[r2SCAN on HSE06 geometries] wurtzite GaN (P63mc), Fe on Ga's site next to a vacancy of N, charge 0, spin 2, about Cs symmetry, nucleus: Ga with 4 N at 1.91 to 1.96 Å, 3.21 Å from the atom with the most spin, mean of 2 alike: C_Q(⁶⁹Ga) = -8.46 MHz, N↑ − N↓ in the atom's Voronoi cell = 0.007 electrons
[r2SCAN+rVV10 on rescaled rev-vdW-DF2 geometries] outward N diffusion at stepped Ir(211), 1.4 N atoms/nm², from the lowest-energy site at a depth of 2.15–4.3 Å to the lowest-energy site within 2.15 Å below the surface: E_a (overall, without ZPE) = 1.85 eV
[optB86b-vdW] AbC/AcB structure of antiparallel (AP) bilayer SnSe2, under -4% biaxial strain, stacking listed bottom to top, anions in uppercase (remark: not checked against measurements; sensitive to the choice of valence shells): vdW gap d_vdW (atomic plane to atomic plane) = 3.043 Å
[r2SCAN ΔSCF] amorphous InGaZnO4 of low density (5.24 g/cm³), Zn atom (with a share of the trapped electrons; neighbours O at 1.93, 1.97 and 2.09 Å; nearest metal Ga at 2.51 Å; 1.72 Å from the defect) at an O vacancy (charge 0; the missing O was bonded to 1 In, 1 Ga and 1 Zn; nearest metals Ga at 1.5 Å, Zn at 1.7 Å, In at 2.3 Å, Zn at 3.0 Å and Zn at 3.2 Å) (remark: not checked against measurements; a learned potential made the glass; the structure isn't a minimum in HSE06): Zn 2p core-level shift (CLS) from the mean Zn binding energy in the pristine film = -0.36 eV
[HSE06 (relaxed in HSE06)] V_O in a-Ga-Zn-O (Ga:Zn = 5:1) (remark: a learned potential made the glass; not checked against measurements; the RPA puts such levels lower in energy): standard deviation over samples of the +2/0 occupancy level, each charge at its most stable site = 0.15 eV
[r2SCAN+rVV10] amorphous SiO2 with 4.1 OH per nm², MoO2Cl2 adsorbed on a full inhibitor layer of ethanol (bound by EtOH + OH* → C2H5O* + H2O; 3.4 per nm²), less one molecule per cell,, 1.45 nm² cell (remark: one patch of a glass that a learned potential made; the slab has a lower form): shortest Mo–O distance between the molecule and the surface (Mo in the molecule, O in the surface) = 2.35 Å, z-position of the precursor Mo relative to the top heavy atom of the undisturbed layer = 0.7 Å, Bader net charge of the adsorbate = -0.08 e
[ωB97X-D3(BJ)] gas-phase reaction between MoCl5 and CH3 yielding MoCl4 and CH3Cl by abstraction: length of the reacting Mo–Cl bond in the first reactant = 2.28 Å, Mayer bond order of the reacting Mo-Cl bond in the first reactant = 1.13, Hirshfeld charge of Mo in the first reactant = 0.65 e
[ωB97M-V//ωB97X-D3(BJ)] the gas-phase dissociation YCl2(NEtMe) → YCl2 + NEtMe (remark: not checked against measurements): dissociation energy at 0 K = 3.80 eV
[ωB97X-D3(BJ)] gas-phase ligand exchange between TiF4 and AlH3 to form TiHF3 and AlH2F: Ti-H bond length in the first product (bond formed by the reaction) = 1.67 Å, Mayer bond order of the new Ti-H bond in the first product = 0.97, q_Ti (Hirshfeld, product 1) = 0.75 e, r(Al–F) for the bond formed in the second product = 1.66 Å, Mayer bond order of the second product's new aluminum–fluorine bond = 1.08, Hirshfeld atomic charge of Al in the second reaction product = 0.61 e
[detailed balance with unit sticking on RPBE//rev-vdW-DF2] Mo(110) with adsorbed N2 (remark: the same calculation in rev-vdW-DF2 missed its lab check on binding energies): log10 of the desorption rate constant in s⁻¹ at 200 °C = 8.3, log10 of the desorption rate constant in s⁻¹ at 300 °C = 9.7, log10 of the desorption rate constant in s⁻¹ at 400 °C = 10.6
[r²SCAN] zinc-blende gallium arsenide, P_Ga: minimum P–As interatomic distance in charge state 0 = 2.43 Å, off-center displacement of P (charge state 0) = 0.20 Å
[TASK on r2SCAN+rVV10 geometries] (001)-oriented polar orthorhombic Hf0.5Zr0.5O2 (space group Pca2_1) between short-circuited (110)-oriented tungsten electrodes, 8 cation planes thick, ordered alloy, bcc W strained to fit the film, abrupt single-domain model, polarization counted from cubic fluorite, with 1/2 O added for each outermost cation at its top interface, at the bottom electrode (remark: the same calculation in r2SCAN+rVV10 missed its lab check; includes any change in the interface's bonding): electron barrier with polarization pointing away from the electrode minus that with it pointing toward the electrode = -0.42 eV
[scalar-relativistic PBE0] Ti–Ag pair (neutral atoms, isolated), lowest electronic state found, relative to the separated-atom limit (remark: not checked against measurements): interatomic potential at 1.2 Å = 51.68 eV, interatomic potential at 1.3 Å = 33.40 eV, interatomic potential at 1.4 Å = 21.53 eV, interatomic potential at 1.5 Å = 13.89 eV, interatomic potential at 1.6 Å = 8.962 eV, interatomic potential at 1.8 Å = 3.390 eV
[r2SCAN+rVV10] (0001) surface of β-Si3N4 with 6.0 OH and 6.0 NH groups per square nanometre, trichloro(cyclopentadienyl)hafnium adsorbed, A = 1.50 nm² per cell (remark: includes a surface proton's move; the slab has a lower form): Δμ per cell on adsorption (positive for positive end outward) = 0.14 e Å, ΔE_ZPE of adsorption = 0.03 eV, harmonic entropy change of adsorption, ΔS_ads(250 °C, 1 bar) = -209 J/(mol K)
[r2SCAN+rVV10] anatase TiO2 with 1 Zr for Ti in 16 formula units, stress-free, space group P-4m2, the ideal anatase cell's axes a ≤ b (remark: this method missed its lab check): polar soft-mode frequency ω_SM along a = 238 cm-1, frequency of the soft mode polarized along b = 238 cm-1, wavenumber of the soft transverse optical phonon polarised along c = 326 cm-1, a-axis soft-mode contribution normalized to the a-axis ionic dielectric constant = 0.60, soft-mode fraction of the ionic dielectric tensor component ε_ion,bb = 0.60, soft-mode fraction of the ionic dielectric constant along c = 0.65
[rev-vdW-DF2] CoO(Me-amd) adsorbed on the Co(0001) surface, Me-amd: N,N'-dimethylacetamidinate: nearest-neighbor distance from adsorbate Co to surface Co = 2.22 Å, closest N(ads)–Co(surf) contact = 2.00 Å, closest O(ads)–Co(surf) contact = 1.92 Å, intra-adsorbate Co–N bond length = 1.90 Å, longest intra-adsorbate C-N bond length = 1.48 Å, adsorbate C–C bond length = 1.51 Å